InMnF3 (P-1) by DFT-LDA (remark: not the ground state) => calculated maximum gap around the Fermi energy 1.382 eV, calculated occupied-unoccupied gap 1.382 eV
In6N2PAs3 (P1), Ge substituting for As (site 2 of 3), 1 in 6 by GGA-PBEsol => calculated occupied-unoccupied gap 0.000 eV
CaPdCuGa2 (I-4m2), (1 0 0) facet, thickness t = 8.5 Å by HSE => calculated E_gap 0.00 eV
Mg3Hf2TaN6 (C2/m), neutral Hf vacancy, supercell of 36 atoms by r²SCAN => electronic DOS in a window of about ±0.4 eV centered on the Fermi energy 0.270 states/eV per atom
RhCoP (P4/nmm), (1 0 1) facet, thickness t = 9.0 Å by r²SCAN => total magnetic moment per atom 0.31 Bohr magnetons per atom
Ca2In8Sn (Cmmm), Sc substituting for Ca, 1 in 6 by HSE => electronic DOS in a window of about ±0.4 eV centered on the Fermi energy 0.438 states/eV per atom
ScCoIn5 (P4/mmm), neutral antisite Sc on the Co sublattice, 28-atom cell, chemical potentials of the pure elements by HSE (remark: doubtful: it includes the strain energy of another functional's geometry) => formation enthalpy 0.57 eV
TiIn2 (Cmmm), (1 0 0) facet, thickness t = 6.3 Å by GGA-PBEsol => workfunction 4.18 eV
Zr3NbSi4C8 (Pm), substitutional B on the C site (site 1 of 8), 1 out of 16 by HSE (remark: doubtful: it includes the strain energy of another functional's geometry) => ΔE_sub 0.77 eV
NiAu2 (C2/m) by HSE => calculated E_gap 0.00 eV
Sc3Ru3Ge2Si (P-62m), (10-10) surface, 6.0 Å film by GGA-PBEsol => electronic DOS in a window of about ±0.2 eV centered on the Fermi energy 0.806 states/eV per atom
YLuO3 (R-3), (10-11) surface, 9.3 Å film by GAM (remark: doubtful: it includes the strain energy of another functional's geometry) => surface energy 1.62 J/m^2
Ca2Ni (Cmcm), (0 0 1) facet, thickness t = 9.9 Å by GGA-PBEsol => surface energy 0.73 J/m^2
Pd5Cu3 (Cmmm), neutral Pd vacancy (site 3 of 3), Pd-rich limit, 32-atom supercell by GGA-PBEsol => formation enthalpy 1.48 eV
Ca2PdAl3 (R-3m), neutral Ca vacancy, 24-atom cell by optB88-vdW => electronic DOS in a window of about ±0.4 eV centered on the Fermi energy 0.488 states/eV per atom
MoCo5 (P-62m) by r²SCAN (remark: doubtful) => total magnetic moment per atom 1.11 Bohr magnetons per atom
In4Al7GeP12 (P1), two solute atoms near each other by HSE => calculated maximum gap around the Fermi energy 1.240 eV, calculated occupied-unoccupied gap 0.703 eV
Ti4CuNi (P4/mmm) by r²SCAN => calculated E_gap 0.00 eV
BaNi2Sn2O7 (I4/mmm), neutral O vacancy (6-fold site), 24-atom cell, chemical potentials of the pure elements by GGA-PBEsol (remark: not the ground state) => formation enthalpy 4.06 eV
RbCaCO3F (P-6m2), (11-20) facet, thickness t = 12.8 Å by r²SCAN => E_vac − E_VBM 5.81 eV
AuBi (Fm-3m), (110) surface, 6.2 Å film by r²SCAN => surface energy 0.50 J/m^2
Hf2Zr2C2SO (P2/m) by r²SCAN => crystallographic density D_x 9.195 g/cm3, ⟨d_NN⟩ 2.334 Å, cell parameter a 5.790 Å, cell parameter along the b axis 3.340 Å, c 11.59 Å, conventional unit cell angle β 99.67 °
MgRh2Pt (P4/mmm), substitutional Ru on the Rh site, 1 out of 16 by GGA-PBEsol => electronic DOS in a window of about ±0.4 eV centered on the Fermi energy 0.898 states/eV per atom
Ca2Zn4Ga3Si (P-4m2), neutral Zn vacancy (site 3 of 3), 30-atom cell, chemical potentials of the pure elements by HSE (remark: doubtful: it includes the strain energy of another functional's geometry) => formation enthalpy 0.16 eV
TaCoSi (F-43m), substitutional W on the Ta site, 1 out of 8 by r²SCAN => cell parameter a 5.582 Å, average nearest-neighbor distance at the 4-coordinate dopant site 2.376 Å, volumetric strain based on volume per atom -0.541 %
Hf4Ti2Si3Ge (Cm) by r²SCAN => electronic DOS in a window of about ±0.4 eV centered on the Fermi energy 0.596 states/eV per atom, mixing enthalpy with respect to C2/m Hf2TiSi2 and C2/m Hf2TiGe2 11.70 meV per atom
Fe5Al4Si (P4/mmm), (1 0 1) facet, thickness t = 8.3 Å by GGA-PBEsol (remark: doubtful) => workfunction 4.12 eV
Ti4NbCN4 (R3m), neutral Ti vacancy (site 3 of 4), 40-atom cell, chemical potentials of the pure elements by r²SCAN (remark: doubtful) => formation enthalpy 3.03 eV
Pt5GaAs (P4/mmm), neutral As vacancy, supercell of 28 atoms by HSE => electronic DOS in a window of about ±0.4 eV centered on the Fermi energy 0.413 states/eV per atom
Fe2Pd8Au (C2/m), (1 0 0) facet, thickness t = 13.2 Å by r²SCAN => ⟨d_NN⟩ 2.581 Å, film thickness (nucleus to nucleus) 11.96 Å, min. internuclear distance 2.428 Å
BaRuCoO5 (C2/c), (0 1 0) facet, thickness t = 9.3 Å by GGA-PBEsol => calculated E_gap 0.00 eV
Mg12FePd11In4 (C2/m) by GGA-PBEsol => electronic DOS in a window of about ±0.4 eV centered on the Fermi energy 0.419 states/eV per atom, spin polarisation in the vicinity of the Fermi level -16.95 %, maximum local spin moment 1.857 Bohr magnetons